Crystal; Space group; Functional; Result
TaVGa; Cmcm, no. 63; r²SCAN; "volumetric mass density 11.05 g/cm3; cohesive energy 5.43 eV/atom; D(EF) 0.74 per eV per atom"
Tl2O; P-3m1, no. 164; HSE06; calculated bandgap energy 0.83 eV
Sc4CuTe2; I4/mcm, no. 140; GGA-PBE; average volume per atom 23.4 Å³/atom
LiBe6H13; C2/c; r²SCAN; magnetic moment per atom 0.00 Bohr magnetons per atom